First-principles data

Formula	Case	Theory	Result
gaseous LaOCl⁺	doublet, cation of: chlorooxolanthanum	ωB97X-D3(BJ)	La-O distance 2.144 Å; La-Cl distance 2.487 Å; Cl-La-O angle 109 degrees
gaseous LaOF⁺	doublet, cation of: fluorooxolanthanum	ωB97X-D3(BJ)	La-O distance 2.153 Å; La-F distance 2.057 Å; F-La-O angle 110 degrees